Simulation summary

Q: What does r²SCAN give for an O atom (bonded to 3 Ga at 1.90 to 1.97 Å) in a-InGaZnO4 at a low density of 4.75 g/cm³ (quenched sample no. 1, free of defects) (remark: such values missed their lab check; a learned potential made the glass)?
A: The quadrupole coupling C_Q of ¹⁷O is 5.09 MHz and the field-gradient asymmetry η is 0.22.

Task: estimate the ωB97M-V//ωB97X-D3(BJ) result for the removal of SiH3O from gaseous AlH(OSiH3) to leave AlH (remark: not checked against measurements).
Answer: bond dissociation energy at 0 K 4.12 eV

Task: estimate the GGA-PBEsol result for anatase TiO2 with 1 Gd for Ti and 1 Ta for Ti in 8 formula units (lowest arrangement found, stress-free) (remark: the same calculation in r2SCAN+rVV10 missed its lab check; these methods wrongly put other TiO2 phases below rutile).
Answer: energy relative to the rutile phase -79.8 meV per formula unit

Q: What does transition-state theory on ωB97M-V//r²SCAN+rVV10 give for MoO2Br2 adsorbed on a-WO3 with 4.1 OH/nm² (W native oxide model) (cell footprint 1.46 nm²) (remark: not checked against measurements; one patch of a glass that a learned potential made)?
A: The Arrhenius activation energy of molecular desorption (250 °C) is 0.66 eV, the log10 of the rate constant of molecular desorption in s⁻¹ (150 °C) is 9.4, the log10 of the rate constant of molecular desorption in s⁻¹ (250 °C) is 10.9, the log10 of the rate constant of molecular desorption in s⁻¹ (350 °C) is 11.9 and the log10 of the rate constant of molecular desorption in s⁻¹ (450 °C) is 12.6.

Task: estimate the TASK on r²SCAN geometries result for the P42/mnm phase of SnO2 in which bismuth substitutes for 2.08% of the tin atoms (5.7×10²⁰ dopants per cm³) (periodic dopants in the neutral charge state, lattice vectors of the r2SCAN-relaxed undoped host, spin-orbit effects omitted) (remark: not checked against measurements).
Answer: theoretical band gap of the undoped host 2.654 eV and theoretical gap between the doped cell's filled and empty bands (at the sampled k-points) 0.348 eV

Task: estimate the rev-vdW-DF2//r²SCAN+rVV10 result for the reaction In(hfac)3* → In vacancy + In(hfac)3(g) at a top In atom (originally bonded to 6 F) on InF3(01-12) (1.17 nm² cell) (remark: not checked against measurements; a state may be metastable; crowded by its periodic images).
Answer: desorption energy of the etch product 1.95 eV

Q: What does HISS give for O-site N in amorphous In-Ga mixed oxide ([In]:[Ga] = 3:1) (remark: a learned potential made the glass; not checked against measurements, and a related check on crystals missed)?
A: The standard deviation over sites of the transition level (+1/-1) is 0.27 eV and the standard deviation over sites of the transition level above valence band (+1/-1) is 0.29 eV.

Q: What does RPBE ΔSCF on r²SCAN+rVV10 geometries give for a C atom (bonded to 2 H, C and Zn, and to Mo of the surface) of intact adsorbed ZnEt2 on Mo(110) with one threefold-site O atom per two top-layer Mo atoms (2×1 periodicity) (θ = 0.89 nm⁻²) (remark: its lab check passed, but had no case like this; at best metastable, as a reacted form is lower)?
A: The core-level C 1s binding energy (from the Fermi level, calibrated to one measured line) is 283.37 eV.

Task: estimate the TASK on r²SCAN+rVV10 geometries result for 2H-WS2 (P63/mmc) substitutionally doped with chlorine to 5.7×10²⁰ cm⁻³ (1.56% of the sulfur sites) (bulk layered material, ordered neutral dopants, lattice constants fixed at pristine r2SCAN+rVV10 values, SOC neglected) (remark: not checked against measurements; its carriers are neither clearly free nor bound).
Answer: energy of the conduction valley at 0.25 of the way from K to H relative to the band edge (undoped host) 0.022 eV

Q: What does scalar-relativistic PBE0 give for an isolated neutral Si–Ca atom pair (lowest state found, E(AB) − E(A) − E(B)) (remark: not checked against measurements)?
A: The interaction energy (0.45 Å apart) is 896.0 eV, the interaction energy (0.5 Å apart) is 666.6 eV, the interaction energy (0.6 Å apart) is 398.8 eV, the interaction energy (0.7 Å apart) is 260.2 eV, the interaction energy (0.8 Å apart) is 179.1 eV and the interaction energy (0.9 Å apart) is 121.9 eV.

Q: What does GGA-PBEsol give for wurtzite ZnO with 33.3% Mg on the cation sublattice (unstressed, one Zn32Mg16O48 SQS, uniform polarity inversion across the flat-layer hexagonal state)?
A: The spontaneous polarization (half the charge switched along c) is 82.6 μC/cm².

Task: estimate the transition-state theory on rev-vdW-DF2//r²SCAN+rVV10 result for the reaction [C6H4N3]* + Ru(EtCp)2 → EtCp* + [C6H4N3]Ru(EtCp) (Ru(EtCp)2 = bis(ethylcyclopentadienyl)ruthenium) at a full inhibitor layer of benzotriazole (bound by benzotriazole + NH2* → C6H4N3* + NH3; 3.4 per nm²) on amorphous Si3N4 with 4.3 NH2 and 4.3 NH per nm² (1.16 nm² cell, gas at 10 Pa) (remark: not checked against measurements; from a constrained structure, not a true saddle; its edge-sharing tetrahedra may be unusually reactive; one patch of a glass that a learned potential made; the final products' energy is unknown; the slab has a lower form; with estimated vibrations).
Answer: log10 of the net rate per site in s⁻¹, ignoring competing reactions (150 °C) -95.7, log10 of the net rate per site in s⁻¹, ignoring competing reactions (250 °C) -77.7 and log10 of the net rate per site in s⁻¹, ignoring competing reactions (350 °C) -65.4

Q: What does DD-PBE0 give for an interstitial N2 molecule in amorphous In-Ga-Zn oxide (In:Ga:Zn = 10:1:1) (at a site beside a void where it rests at charge 0 as an N2 molecule, with N bonded to Zn at 2.47 Å, and N bonded to In at 2.63 Å, Fermi level at the conduction band minimum, against N2 gas) (remark: a learned potential made the glass; not checked against measurements; without dispersion; one site in one model)?
A: The formation energy (charge 0) is 1.19 eV.

Task: estimate the ωB97M-V//ωB97X-D3(BJ) result for gas-phase elimination of an atomic bromine anion from TaOBr2⁻ to leave TaOBr (remark: not checked against measurements; a ground state's spin is unsure).
Answer: dissociation energy at 0 K 3.29 eV

Q: What does HISS give for an O vacancy with added H near the interface of amorphous Al2O3 on amorphous In3GaZn2O8 (0.4 Å into the amorphous Al2O3 from interface 1) (remark: one site in one model; a lower structure may be missing; the passivant doesn't stay bonded at the defect; includes a wider rearrangement of the stack; its depth differs with its charge; not checked against measurements)?
A: The passivation reaction energy (negative if exothermic) exchanging atoms with H2 molecules (Fermi level at mid-gap of amorphous In3GaZn2O8) is -1.76 eV.

Task: estimate the optB88-vdW//rev-vdW-DF2 result for CH2CHOH adsorbed on the Rh (111) facet (remark: the same calculation in rev-vdW-DF2 missed its lab check on binding energies).
Answer: harmonic free energy of adsorption at 10 Pa (200 °C) 0.02 eV, harmonic free energy of adsorption at 10 Pa (300 °C) 0.30 eV and harmonic free energy of adsorption at 10 Pa (400 °C) 0.57 eV

Q: What does transition-state theory on RPBE//r²SCAN+rVV10 give for the ligand transfer F* + Hhfac → hfac* + HF, which hands hfac to a top Si atom (originally bonded to 3 O and 1 F) on amorphous SiO2 with 4.1 F per nm² (1.45 nm² cell) (remark: r2SCAN+rVV10 missed its lab check on barriers; a lower path may exist; one patch of a glass that a learned potential made)?
A: The log10 of the rate of crossing the barrier in s⁻¹ (from the gas at 1 Torr, per free site, 150 °C) is -22.2, the log10 of the rate of crossing the barrier in s⁻¹ (from the gas at 1 Torr, per free site, 250 °C) is -18.1 and the log10 of the rate of crossing the barrier in s⁻¹ (from the gas at 1 Torr, per free site, 350 °C) is -15.3.

Task: estimate the r²SCAN result for an O vacancy near the interface of Al2O3 on 4H-SiC(0001) (0.5 Å into the amorphous Al2O3 from interface 2, the C face, (000-1), of 4H-SiC against Al2O3, at a site bonded to 1 Al + 1 C, Fermi level at the VBM of 4H-SiC, against O2 molecules) (remark: one site in one model; not checked against measurements).
Answer: formation energy (charge +1) 2.96 eV and formation energy (charge 0) 2.69 eV

Task: estimate the ωB97M-V//ωB97X-D3(BJ) result for gaseous HfF3Cl (name: chlorotrifluorohafnium).
Answer: Cl 3p share of the orbital emptied by vertical ionization 91 %, Hf 5d share of the orbital emptied by vertical ionization 4 % and root-mean-square radius of the orbital emptied by vertical ionization 1.3 Å

Q: What does DD-r²SCAN give for a tantalum substitutional on indium (Ta_In) in cubic indium oxide (lowest-energy configuration for each charge state) (remark: not checked against measurements)?
A: The relaxation volume (charge +2, Fermi level at the valence band top) is -1.7 Å³, the relaxation volume (charge +2, Fermi level at the conduction band bottom) is 9.7 Å³, the slope of the formation energy with tensile biaxial strain in the (001) plane (charge +2, Fermi level at the valence band top, minimum over orientations) is 14 meV/%, the slope of the formation energy with tensile biaxial strain in the (001) plane (charge +2, Fermi level at the valence band top, maximum over orientations) is 28 meV/%, the slope of the formation energy with tensile strain under uniaxial stress along [110] (charge +2, Fermi level at the valence band top, minimum over orientations) is 6 meV/% and the slope of the formation energy with tensile strain under uniaxial stress along [110] (charge +2, Fermi level at the valence band top, maximum over orientations) is 9 meV/%.

Task: estimate the r²SCAN+rVV10 result for wurtzite AlN with Zr on 6.25% of the cation sites and compensating vacancies on 2.08% of the cation sites ((0001) film at -3% biaxial strain, one quasi-random Al44Zr3N48 cell) (remark: this method missed its lab check).
Answer: electromechanical coupling kt² 9.4 %

Q: What does r²SCAN+rVV10 give for an adatom of F on free-standing monolayer PdS2 (pentagonal) (remark: such values missed their lab check)?
A: The transition level above valence band (+1/0) is 0.27 eV, the transition level below conduction band (+1/0) is 1.17 eV, the transition level relative to the vacuum level (+1/0) is -5.49 eV, the transition level above valence band (0/-1) is 0.97 eV, the transition level below conduction band (0/-1) is 0.46 eV and the transition level relative to the vacuum level (0/-1) is -4.78 eV.

Task: estimate the HSE06 on r²SCAN geometries result for germanium (Ge) (space group Fd-3m) (under (111)[11-2] shear, all other stress components relaxed) (remark: on a coarse k-mesh that may miss the band edges).
Answer: band gap (at r2SCAN's highest stress) 0.00 eV

Q: What does optB88-vdW//rev-vdW-DF2 give for the cleavage of one H atom from adsorbed CH3 to form CH2* and H* on the Sc/Si termination of ScSi(010) (axes chosen so that c < a < b) (remark: the same calculation in rev-vdW-DF2 missed its lab check; the program warned about an electronic state)?
A: The activation barrier from the adsorbed reactant is 1.63 eV.

Q: What does ωB97M-V//r²SCAN+rVV10 give for NF3 adsorbed on Si(100)-(2×1), with one NH2 and one H on each dimer, and every NH2 on the same side of the row (coverage 0.85 per nm², reacted: split into N (on Si) and 3 × F (on Si), 3 F-N bonds opened) (remark: not checked against measurements; other products may be lower)?
A: The reactive adsorption energy from the gas (negative if exothermic) is -11.67 eV.

Q: What does ωB97M-V/SMD//B3LYP-D4 give for the bond-cleaving attack of water, assisted by ethylenediamine (en), on the Si–N bond of the Si3N4 cluster model Si(NH2)2F-NHSiH3 in the aqueous phase (explicit solvation by 3 further H2O, 1 mol/L etchant, second pathway other than the lowest identified, proceeding associatively) (remark: this method missed its lab check; ωB97M-V's Si-N barriers are far below those from measured etch rates)?
A: The Gibbs energy barrier at 25 °C (largest rise from the reactants or any minimum reached first) is 59.2 kJ/mol.

Q: What does HSE06 on r²SCAN geometries give for an extra Al atom in low-density amorphous SiO2 (q = +1, cell-to-cell mean) (remark: not checked against measurements; the glass is a bond-switching model; an electronic state is unsure)?
A: The barrier to migrate 10 Å from its lowest site is 2.52 eV.

Task: estimate the r²SCAN-D4//ωB97X-D3(BJ) result for electron-impact cracking of Sn(OH)3 gas to Sn(OH)2⁺ + OH + 2e⁻ (remark: not checked against measurements).
Answer: thermochemical threshold energy at 0 K 11.14 eV

Q: What does GGA-PBEsol give for interstitial N at the Σ3 (111)[1-10] symmetric tilt grain boundary in NiAl with the CsCl structure (solute concentration at the boundary of 1 atom/0.57 nm²) (remark: not checked against measurements)?
A: The Rice-Wang change in the work of separation per solute atom (negative if embrittling) (solute at its most stable site on either fracture surface) is -0.57 eV.

Q: What does collision-limit rate theory on r²SCAN-D4//ωB97X-D3(BJ) give for the vapor-phase conversion of AlH(CH3)2 and Zn(C2H5)2 into Al(C2H5)(CH3)2 and ZnH(C2H5) by exchange of ligands (remark: not checked against measurements; no saddle was found, and the real rate may be far lower)?
A: The log10 of an upper bound on the rate constant in cm³ molecule⁻¹ s⁻¹ (100 °C, high-pressure limit) is -9.5, the log10 of an upper bound on the rate constant in cm³ molecule⁻¹ s⁻¹ (200 °C, high-pressure limit) is -9.4, the log10 of an upper bound on the rate constant in cm³ molecule⁻¹ s⁻¹ (300 °C, high-pressure limit) is -9.4 and the log10 of an upper bound on the rate constant in cm³ molecule⁻¹ s⁻¹ (400 °C, high-pressure limit) is -9.3.

Task: estimate the rev-vdW-DF2 result for the elementary step SiH2F* + * → SiHF* + H* on W(110) (remark: this method missed its lab check).
Answer: activation barrier from the adsorbed reactant 0.04 eV

Q: What does r²SCAN+rVV10 give for wurtzite AlN with Fe on 4.17% of the cation sites (stress-free, one quasi-random Al46Fe2N48 cell, single domain) (remark: not checked against measurements)?
A: The piezoelectric constant e33 is 1.47 C/m², the piezoelectric constant e31 is -0.59 C/m², the piezoelectric constant e15 is -0.30 C/m² and the piezoelectric constant e31,f of a clamped film is -1.01 C/m².